DFT results

| crystal | theory | remark | result |
|---|---|---|---|
| film of TiTe2 (0001) on CsH (100) | r2SCAN+rVV10 | this method failed a lab check: work of separation | work of separation 0.298 J/m² |
| film of Na2O (111) on trigonal Pr2O3 (0001), lattice match 3 | r2SCAN+rVV10 | - | work of separation 0.322 J/m²; shortest distance across 2.34 Å; interface dipole -0.468 eV |
| P63/mmc Cd(0001) on Fm-3m Be2C(111) | r2SCAN+rVV10 | this method failed a lab check: work of separation | work of separation 0.814 J/m² |
| film of K (110) on NbIr (110) | r2SCAN+rVV10 | - | work of separation 1.07 J/m²; shortest distance across 3.21 Å; contact potential -2.20 eV |
| Fm-3m LiF(100) on I-42m Cu2ZnGeSe4(001) | r2SCAN+rVV10 | - | work of separation 0.309 J/m²; shortest distance across 2.45 Å; interface dipole -0.676 eV |
| film of TeO3 (01-12) on hexagonal GaN (10-10) | r2SCAN+rVV10 | - | work of separation 1.90 J/m²; shortest distance across 1.80 Å; interface dipole 2.97 eV |
| P-6m2 NbN(10-12) on Pnma SrSnO3(010), fit 2 | r2SCAN+rVV10 | this method failed a lab check: work of separation | work of separation 3.59 J/m² |
| P42/mnm TiO2(100) on P2/c GdTaO4(010) | r2SCAN+rVV10 | - | work of separation 1.39 J/m²; shortest distance across 1.97 Å; interface dipole 0.270 eV |